{"compound": "InGaAsSb (010) surface", "space_group": "Cm", "system": "thickness t = 6.5 Å", "method": "DFT (LDA)", "electron affinity χ [eV]": 4.7}
{"compound": "ordered GeS0.5Se0.5", "space_group": "Pmc21", "system": "2D sheet, layer count 3", "method": "rev-vdW-DF2", "remark": "doubtful", "electron affinity χ [eV]": 3.7}
{"compound": "InGeO3 (10-10) surface", "space_group": "P-31m", "system": "thickness t = 13.9 Å", "method": "DFT-HSE06", "electron affinity χ [eV]": 3.7}
{"compound": "cesium protactinium fluoride Cs2PaF7", "space_group": "C2/c", "system": "(001) facet, thickness t = 7.0 Å", "method": "DFT-r2SCAN", "electron affinity χ [eV]": 3.3}